When MnCo (No. 187) (-1.5% uniaxial strain along [0001]) is calculated with PBEsol, the electronic DOS in a window of about ±0.2 eV centered on the Fermi energy is 1.266 states/eV per atom, the Fermi velocity averaged over the Fermi surface is 3.206 10⁵ m/s, the strain energy per atom is 3.733 meV atom⁻¹ and the uniaxial stress (tension positive) is -8.017 GPa.
When Ag2Cu3NiSn2 (No. 160) (at 3 GPa) is calculated with PBE, the electronic DOS in a window of about ±0.2 eV centered on the Fermi energy is 0.336 states/eV per atom.